Compound; Symmetry; Case; Theory; Remark; Result
XeF2 adsorbed on Si(100)-(2×1), with one NH2 and one H on each dimer, and every NH2 on the same side of the row; -; coverage 0.85 per nm², reacted: split into Xe (unbound) and 2 × F (on Si), 2 Xe-F bonds opened; HSE06-D3//r²SCAN+rVV10; "not checked against measurements; other products may be lower"; adsorption energy of the reacted state relative to the gas-phase molecule (negative if exothermic) -6.95 eV
hafnon (HfSiO4); -; defect pair of a Ti-for-Hf substitution and an Y-for-Hf substitution (Ti(Hf)–Y(Hf)), charge 0, spin 1/2, about C1 symmetry, nucleus: Y with 8 O at 2.20 to 2.43 Å, part of the defect, 2.33 Å from the atom with the most spin; r²SCAN on HSE06 geometries; the isotropic part lacks core polarization; "⁸⁹Y isotropic hyperfine coupling constant 1.65 MHz; ⁸⁹Y dipolar hyperfine coupling constant T (A∥ = A_iso + 2T) -0.54 MHz"
the gas-phase oxidative addition RuH2(PF3)3 + SiH2Cl2 → RuH2(SiH2Cl)Cl(PF3)3; -; -; ωB97X-D3(BJ); an atom bridges the metal and another atom in the product; Hirshfeld charge on Ru in the product 0.05 e
Al3Ti; I4/mmm, #139; defect pair of interstitial O and a vacancy on the Al sublattice (O(i)–V(Al)), vacancy on the 4d Al site, in a hole beside the vacant site, D022 structure; r²SCAN; not checked against measurements; "formation energy relative to the most stable O site in the extreme Al-rich limit, where a native defect has zero formation energy 2.33 eV; formation energy relative to the most stable O site in the extreme Ti-rich limit, where a native defect has zero formation energy 1.14 eV; E_f − E_f,min for O sites at mid-range chemical potentials 1.47 eV"